a-SiO₂ on a-InGaZnO₄ (model 2), O vacancy with added H (charge +1; 1.0 Å into the amorphous InGaZnO4 from the interface; nearest its centre are H at 0.0 Å, In at 1.9 Å and In at 2.1 Å) in a stack
functional: PBEsol on HSE06 geometries
remark: atoms' shifts narrowly missed their lab check; one small model of the interface; includes a wider rearrangement of the stack
initial-state contribution to the defect-induced In 3d binding-energy shift of an atom 1.9 Å from the defect's center: 0.55 eV
initial-state contribution to the defect-induced In 3d binding-energy shift of an atom 2.1 Å from the defect's center: 0.99 eV
initial-state contribution to the defect-induced O 1s binding-energy shift of an atom 2.5 Å from the defect's center: 0.22 eV
initial-state contribution to the defect-induced O 1s binding-energy shift of an atom 2.6 Å from the defect's center: 2.40 eV
initial-state contribution to the defect-induced Si 2p binding-energy shift of an atom 2.8 Å from the defect's center: 0.70 eV
defect-induced O 1s core-level binding energy shift (initial-state approximation, single atom at 2.8 Å from the defect centre, 3rd highest in value of 3 groups there): 0.29 eV

all-amorphous Al₂O₃-on-InGaZnO₄ stack, interstitial O (charge -2; 6.4 Å into the amorphous InGaZnO4 from the interface; nearest its centre are O at 0.0 Å, Ga at 1.9 Å and In at 2.1 Å) in a stack
functional: PBEsol on HSE06 geometries
remark: atoms' shifts narrowly missed their lab check; one small model of the interface; includes a wider rearrangement of the stack
initial-state contribution to the defect-induced In 3d binding-energy shift of an atom 3.1 Å from the defect's center: -0.51 eV
initial-state contribution to the defect-induced O 1s binding-energy shift of an atom 3.4 Å from the defect's center: -0.21 eV
initial-state contribution to the defect-induced In 3d binding-energy shift of an atom 3.4 Å from the defect's center: -0.37 eV

all-amorphous HfO₂-on-In₂O₃ stack, O vacancy (charge +2; 1.3 Å into the amorphous In2O3 from the interface; nearest its centre are In at 2.1 Å, O at 2.1 Å and O at 2.3 Å) in a stack
functional: PBEsol on HSE06 geometries
remark: atoms' shifts narrowly missed their lab check; one small model of the interface; includes a wider rearrangement of the stack
initial-state contribution to the defect-induced In 3d binding-energy shift of an atom 2.1 Å from the defect's center: 0.51 eV
initial-state contribution to the defect-induced O 1s binding-energy shift of an atom 2.1 Å from the defect's center: 1.13 eV
initial-state contribution to the defect-induced O 1s binding-energy shift of an atom 2.3 Å from the defect's center: 0.53 eV
initial-state contribution to the defect-induced Hf 4f binding-energy shift of an atom 2.4 Å from the defect's center: 0.03 eV
initial-state contribution to the defect-induced In 3d binding-energy shift of an atom 2.5 Å from the defect's center: 0.65 eV
initial-state contribution to the defect-induced O 1s binding-energy shift of an atom 2.5 Å from the defect's center: 0.36 eV

all-amorphous HfO₂-on-InGa₃Zn₂O₈ stack, C on O's site with added H (charge +7; 2.9 Å into the amorphous InGa3Zn2O8 from the interface; nearest its centre are O at 0.9 Å, C at 1.5 Å and H at 1.5 Å) in a stack
functional: PBEsol on HSE06 geometries
remark: atoms' shifts narrowly missed their lab check; one small model of the interface; includes a wider rearrangement of the stack; an unsure alignment; atoms move off their sites
initial-state contribution to the defect-induced In 3d binding-energy shift of an atom 2.9 Å from the defect's center: 0.71 eV
initial-state contribution to the defect-induced O 1s binding-energy shift of an atom 2.9 Å from the defect's center: 0.39 eV
initial-state contribution to the defect-induced O 1s binding-energy shift of an atom 3.1 Å from the defect's center: 0.87 eV
initial-state contribution to the defect-induced O 1s binding-energy shift of an atom 3.5 Å from the defect's center: 0.36 eV
initial-state contribution to the defect-induced O 1s binding-energy shift of an atom 3.6 Å from the defect's center: 0.58 eV
initial-state contribution to the defect-induced Zn 2p binding-energy shift of an atom 4.0 Å from the defect's center: 1.15 eV